First-principles data

At the DFT-LDA level, CuZnSr3O5 (Imm2) (remark: doubtful: it includes the strain energy of another functional's geometry) shows an E_f of -2.38 eV atom⁻¹.